DFT results

1. Lu2S3 [Pnma]: DFT-r2SCAN hole mass (along c) 0.45 m_e, hole mass (along a) 0.89 m_e, hole mass (along b) 1.7 m_e